Computed values

According to r2SCAN+D3(BJ), a Bi atom occupying a S lattice site (site 1 of 3) in wurtz-stannite Ag<sub>2</sub>CdS<sub>4</sub>Si (1 in 16) has a cell spin magnetic moment of 1 μ_B and a highest spin magnetic moment among all atomic sites of 0.257 μ_B.
According to TASK, a neutral O vacancy (next to 2 Al and 1 V) in aluminium orthovanadate in P2/c, monoclinic (24-atom cell) has a cell spin magnetic moment of 2 μ_B and a highest spin magnetic moment among all atomic sites of 1.034 μ_B.
According to PBEsol, a P atom occupying a Si lattice site in dinickel orthosilicate in Fd-3m, cubic (1 in 8) has a cell spin magnetic moment of 31 μ_B and a highest spin magnetic moment among all atomic sites of 1.563 μ_B.
At the MS-B86bl level, a La atom occupying a Ra lattice site in rock-salt radium oxide (1 in 16) (remark: doubtful: the moment doesn't fit the electron count, so bands are partly filled on this k-mesh) shows a cell spin magnetic moment of 0.778 μ_B and a highest spin magnetic moment among all atomic sites of 0.023 μ_B.